With RPBE at r2SCAN's lattice, we obtain for a S-on-Zn antisite defect in zinc-blende ZnS [F-43m] (charge 0, C3v symmetry, atom: the defect's S, with 3 S as neighbours) (remark: the structure may be metastable in r2SCAN; the structure changed as it relaxed; may depend on the cell's size and k-points) a largest wavenumber from the one-atom partial Hessian (rest of the lattice frozen) of 250 cm⁻¹.
With GGA-PBEsol, we obtain for a lone Sn ad-atom on Cu(111) (remark: the same calculation in r2SCAN+rVV10 missed its lab check on barriers) a surface migration energy by the hopping mechanism, easiest direction of 0.047 eV.
Calculations on dissolved Sb in RhAl [Pm-3m] (rich limits set by the pure elements or spontaneous vacancies, ignoring other compounds) with PBEsol on r2SCAN geometries (remark: the same calculation in r2SCAN missed its lab check; this route is in doubt) yield an equilibrium E_a for Al-vacancy-assisted diffusion from the ground-state site, Rh-rich of 1.63 eV and an activation energy for Al-vacancy-mediated diffusion at equilibrium under Al-rich conditions, referenced to the most stable site of 3.56 eV.
Calculations on Ba-Ta co-doped Pbcn HfO2 (6.25 cat.% Ba, 12.5 cat.% Ta) (no applied stress, one SQS realization with cell contents Hf26Ta4Ba2O64) with r²SCAN (remark: not checked against measurements) yield a ΔE relative to the polar Pca2_1 phase of -48.6 meV per formula unit.
Calculations on N on the S site complexed with Ta on the Mo site in molybdenite (molybdenum disulphide) [P63/mmc] (2H phase, experimental lattice parameters, -1 charge state, Cs symmetry) with r²SCAN yield an average N–Mo bond length over 2 bonds to the defect N of 2.008 Å and a net integrated spin magnetization of 1 Bohr magnetons.
Calculations on Zr on the La site complexed with a H interstitial defect in A-type lanthana (charge +2, C1 symmetry, local vibrational mode: the highest of 3 found about its light atoms, mainly a stretch of O-H) with r²SCAN (remark: the structure may be metastable in r2SCAN; further local modes may be missing; rough, as the stretch pulls hard on its neighbours) yield a change in harmonic wavenumber upon deuteration at the defect's H site of -857.8 cm⁻¹, a ratio of harmonic wavenumbers before and after replacing the H atom in the defect with deuterium of 1.370 and a harmonic isotopic shift on replacing ¹⁶O with ¹⁸O at a site 0.99 Å from the defect's H of -11.3 cm⁻¹.
Calculations on a regular Si-O bond near the HfSiO4/Si(001) interface (0.1 Å into the Si from interface 1, the upper (001) face of Si against HfSiO4, total charge 0, reaction: Si-O + HF → Si-F + H-O) with r²SCAN (remark: one path at one site in one model; not checked against measurements) yield an initial-state energy, E_IS, with the lone neutral site and HF in the gas phase as the energy zero of -0.39 eV and a transition-state energy, E_TS, with the bare neutral site and HF in the gas phase as the energy zero of 1.24 eV.
Calculations on Ga solute at the Cu(111)∥bcc-Ta(110) CSL interface (0.78 nm² of interface per solute atom, supercell with 14:10 surface cells, rotation angle 10.2°, in-plane strains in Ta of 3.1% and -2.7%) with RPBE (remark: the same calculation in r2SCAN missed its lab check; an idealized interface, with no sites tried inside the Ta; the conductor would break within itself first) yield a ΔW_sep per solute atom (Rice-Wang), solute on the Cu fracture surface, negative for embrittlement of -0.19 eV.
With r2SCAN+rVV10, we obtain for the etch step (*O)SiCl3 + HCl(g) + H2O(g) → *OH + H2O(g) + SiCl4(g) (HCl breaking the last Si-O back bond, with H2O as the proton's relay; once the site has reacted with 2 HCl) on α-cristobalite SiO2(101) with 4.9 single silanols per nm² (1.63 nm² cell) (remark: a proton is already shared or passed in the adsorbed state; other bonds change too) an E_coads(with ZPE) − E_coads(without ZPE) for both molecules before reaction of 0.29 eV.
Calculations on a Ga atom (bonded to 4 O; 3.49 Å from the defect) at an O vacancy (charge 0; the missing O was bonded to 1 In, 2 Ga and 1 Zn; nearest metals Ga at 1.8 Å, In at 1.8 Å, Zn at 2.5 Å, Ga at 2.5 Å and Ga at 3.5 Å) in amorphous oxide with a metal composition of In:Ga:Zn = 3:2:1 with r²SCAN (remark: such values missed their lab check; a learned potential made the glass) yield a C_Q(⁷¹Ga) of 2.2 MHz and an EFG asymmetry parameter η of 0.61.
Calculations on the cleavage of the Si–O bond by aqueous HF2⁻ in the SiF3-OSi(OH)3 cluster model of SiO2 (associative pathway, 6 additional explicit waters, etchant concentration 1 mol/L) with LC-ωPBE-D3(BJ)/SMD//B3LYP-D4 (remark: this method missed its lab check) yield a Δ‡G at 25 °C (greatest increase from the reactants or any preceding local minimum, counting those off the path) of 32.8 kJ/mol and a log10 k (Eyring, per bond, k in s⁻¹, 25 °C, 1 M etchant) of 7.0.
Calculations on an isolated Pb atom on a single WSe2 layer with r2SCAN+rVV10 (remark: this method missed its lab check on metal adatoms) yield an adatom adsorption energy, E_ads = E(slab+atom) − E(slab) − E(atom) of -0.923 eV.
With LAK on r2SCAN geometries, we obtain for a Zn atom (bonded to 4 O; 3.59 Å from the defect) at interstitial H (charge +1; as a hydroxyl; nearest metals Zn at 2.3 Å, Zn at 2.4 Å, In at 2.6 Å, In at 2.8 Å and In at 2.9 Å) in amorphous InZnO_x (In/Zn = 1/3) (remark: such values missed their lab check; a learned potential made the glass) a ⁶⁷Zn NQCC (C_Q) of 22.1 MHz.
Calculations on the reaction Al(N(CH3)2)3* → Al(N(CH3)2)2* + N(CH3)2* on Al-terminated RuAl(100) precovered with 16.1 O per nm² (slab cell with a surface area of 1.61 nm²) with harmonic transition-state theory on optB88-vdW//rev-vdW-DF2 (remark: the same calculation in rev-vdW-DF2 missed its lab check on clean surfaces' barriers; the surface itself rearranges; the layer rearranges into a lower form than its reference; counts from the reactant's rearranged layer; the top may be too high, as its layer is in a higher form than the reactant's; may include a further rebuilding of the surface; only an estimate, as no saddle converged; may be too fast, as any rise to the separated fragments isn't counted) yield a log10 of the rate constant of the forward reaction in s⁻¹ at 200 °C of -5.4, a log10 of the rate constant of the forward reaction in s⁻¹ at 300 °C of -2.0 and a log10 of the rate constant of the forward reaction in s⁻¹ at 400 °C of 0.3.
Calculations on CF3C(O)CC(CF3)O* → CC(CF3)O* + CF3CO* on Ir(100) with RPBE//rev-vdW-DF2 yield a barrier height from the adsorbed reactant to the transition state of 0.90 eV.
Calculations on a SnSSe (Se-Sn-S from the bottom) on SnSe2 bilayer sliding from AbC AcB to AbC BaC stacking (site order bottom to top, uppercase = anion, coherently strained layers) with HSE06-D3(BJ) on r2SCAN+rVV10 geometries (remark: not checked against measurements) yield a change in the potential step ΔV = V(vacuum above) − V(vacuum below) of -16.3 mV and a switchable out-of-plane polarization P_2D (half the absolute change in dipole per area) of 0.072 pC/m.